Computed values

According to r2SCAN+rVV10, U2OSe2 (space group P212121, no. 19) has a density of 9.40 g/cm³, an energy above competing phases of 50 meV/atom and a cohesive energy of 6.26 eV/atom.

According to r2SCAN linear response, mean field, CsReCl4 (space group C2/c, no. 15) (transition: Néel) has a mean-field Néel temperature by linear response of 418 K.